Simulation summary

crystal  space group  system  theory  remark  result
CuAl2O4  I41/amd  Cd substituting for Cu, 1 in 4  r²SCAN  doubtful: the cells may differ in a second way, such as a distortion that only some of them made, so their differences needn't come from the stated change  energy of substitution -1.56 eV
Rb2NiBr4Cl2  I4/mmm, tetragonal  -  MACE-MPA-0 (machine-learned potential)  -  enthalpy of formation -1.16 eV/atom
epsilon-TaN  P-62m, hexagonal  substitutional Cu impurity at the Ta site (Cu_Ta) (3-fold site), 1 in every 18 substituted  OFR2  -  electronic DOS in a window of about ±0.4 eV centered on the Fermi energy 0.202 states/eV per atom
thortveitite (Sc2Si2O7)  C2/m, monoclinic  -  vdW-DF  -  calculated largest spacing between adjacent energy levels near the Fermi level 4.371 eV; calculated energy gap between occupied and unoccupied states 4.371 eV
Sc4Ag2LiMg  Amm2, orthorhombic  -  r²SCAN  -  unit cell dimension a 4.878 Å; lattice constant b 6.869 Å; unit-cell parameter c 9.951 Å; crystal density 4.251 g/cm³; average distance from each atom to its closest neighbor 2.938 Å; mean separation ⟨d⟩ between lithium and its 6 closest neighbors 3.013 Å
beta-cristobalite-type GeO2  I-42d, tetragonal  -  r²SCAN  -  median photon energy hν for optical transitions 10.94 eV
Pd6Ag2B  Fm-3m, cubic  -  GGA-PBEsol  without LO-TO splitting  highest phonon wavenumber at q = 0 (without LO–TO splitting) 551 cm^-1
LaTlSSe(11-20) surface  R3m, rhombohedral  t_film = 6.4 Å  HSE06  -  calculated direct gap Eg,dir 2.180 eV
ordered CaTlSBr0.5Cl0.5  Pm, monoclinic  -  vdW-DF-C09  -  calculated band-gap energy 2.41 eV
BaScAuS3(0 1 0) surface  P2_1/m, monoclinic  t_film = 5.9 Å  HISS  -  calculated direct gap Eg,dir 2.619 eV
Cs2NaFeCl6 double perovskite(1 1 0) surface  -  t_film = 7.3 Å  SevenNet-0 (machine-learned potential)  -  surface energy per unit area 0.18 J/m²
ordered In0.8Ga0.2Te0.8Se0.2  Imm2, orthorhombic  -  GGA-PBEsol  -  elastic-constant Debye temperature TD 171.4 K
CaRh2GaSi  I4mm, tetragonal  -  GGA-PBEsol  -  electronic DOS in a window of about ±0.2 eV centered on the Fermi energy 0.410 states/eV per atom; isotropic shear modulus μ (Hill approximation) 57.59 GPa; polycrystalline Young's modulus (Hill) 148.3 GPa; stiffness matrix element C11 187.7 GPa; stiffness matrix element C12 93.97 GPa; stiffness matrix element C13 80.44 GPa
Pd7In  -  film, in (100) orientation,, approx. thickness 8 Å, Mg instead of the outermost In  HSE06  -  calculated band-gap energy 0.00 eV
Ca2In2Bi3(1 1 0) surface  C2/m, monoclinic  t_film = 8.7 Å  HSE06  -  calculated band-gap energy 0.00 eV
Rh8Ni(1 1 0) surface  I4/mmm, tetragonal  t_film = 16.9 Å  HSE06  -  electronic DOS in a window of about ±0.2 eV centered on the Fermi energy 1.033 states/eV per atom